Calculated properties

## reaction Al(Cp)* → Al* + (Cp)* on Al-terminated θ-CuAl2(001) precovered with 10.9 Al per nm², 1.46 nm² cell
r2SCAN+rVV10//rev-vdW-DF2 results
remark: the same calculation in rev-vdW-DF2 missed its lab check on clean surfaces' barriers; it binds differently on the clean surface; the clean surface's value is doubtful
transition-state energy relative to that on the clean surface, both referenced to the gas phase: -0.55 eV